Simulation summary

Q: What does MS-PBEl give for A15 V3Pt (space group Pm-3n) (+2.4% biaxial strain in the (001) plane)?
A: The electronic density of states near the Fermi level (within about 0.2 eV) is 1.365 states/eV per atom, the strain energy Es is 20.79 meV per atom and the mean biaxial stress (tension positive) is 9.890 GPa.

Task: estimate the PBEsol result for BeHg₄Se₅ (space group I-4) (-1% biaxial strain in the (001) plane).
Answer: cell volume per atom 25.6 Å³/atom

Task: estimate the HSE06 result for Cs₂SeCl₄Br₂ (space group I4/mmm).
Answer: calculated direct band gap 3.347 eV, harmonic average of the effective mass of holes over crystal directions 1.833 m0, modulus of rigidity (Hill average) 5.09 GPa, Young's modulus (Voigt–Reuss–Hill average) 12.84 GPa, elastic modulus C11 17.18 GPa and elastic modulus C12 4.78 GPa

Q: What does HSE06 give for ScTiW (space group Imma)?
A: The electronic density of states near the Fermi level (within about 0.2 eV) is 1.258 states/eV per atom.

Q: What does r²SCAN-L give for ZrPt₈ (space group I4/mmm)?
A: The cell volume per atom is 16.1 Å³/atom.

Q: What does PBEsol give for Rh₃Cu₆InSn₂ (space group C2/m)?
A: The cell volume per atom is 14.0 Å³/atom.

Q: What does r2SCAN give for CaO₂ (space group Pna2₁) (-2% biaxial strain in the (001) plane)?
A: The strain energy Es is 5.134 meV per atom and the mean biaxial stress (tension positive) is -3.344 GPa.

Q: What does r2SCAN give for Co₃Si (space group Pm-3m)?
A: The cell volume per atom is 10.9 Å³/atom.

Q: What does PBEsol give for Ge₇C (space group Amm2) (+0.8% biaxial strain in the (001) plane)?
A: The cell volume per atom is 20.1 Å³/atom.

Task: estimate the GW (G0W0@r²SCAN) result for MgInAlO4 (space group R3m).
Answer: calculated VBM–CBM gap 4.85 eV

Task: estimate the PBEsol result for TaRu₂In (space group Fm-3m).
Answer: elastic modulus C44 124.6 GPa, Hill-averaged Poisson ratio 0.295, isotropic aggregate VP 5.504 km/s, polycrystalline shear wave velocity 2.967 km/s and θD from the mean sound velocity 394.4 K

Q: What does r2SCAN give for Ta₃W₂Ru (space group P3m1)?
A: The cell volume per atom is 16.4 Å³/atom.